{"formula": "uranium cobalt oxide UCoO4", "sg": "Imma", "case": "substitutional Fe impurity at the Co site, 1 in 4", "xc": "TASK", "remark": "doubtful: the moment doesn't fit the electron count, so bands are partly filled on this k-mesh", "cell spin magnetic moment [μB]": 14.21, "max. atomic spin moment ms [μB]": 4.039}
{"formula": "silver chloride AgCl", "sg": "R3m", "case": "substitutional Se impurity at the Cl site (site 2 of 4), 1 in 16", "xc": "r2SCAN+D3(BJ)", "remark": "doubtful: the moment doesn't fit the electron count, so bands are partly filled on this k-mesh", "cell spin magnetic moment [μB]": 0.778, "max. atomic spin moment ms [μB]": 0.242}
{"formula": "K3NaZn2Sn2", "sg": "Pm", "case": "neutral Na vacancy, 32-atom cell", "xc": "r2SCAN meta-GGA", "remark": "doubtful: the moment doesn't fit the electron count, so bands are partly filled on this k-mesh", "cell spin magnetic moment [μB]": 0.750, "max. atomic spin moment ms [μB]": 0.110}
{"formula": "yttrium scandium indium nitride YSc4In3N8", "sg": "P2/m", "case": "neutral In vacancy (site 2 of 2), 32-atom cell", "xc": "HSE06 hybrid DFT", "remark": "doubtful", "cell spin magnetic moment [μB]": 3}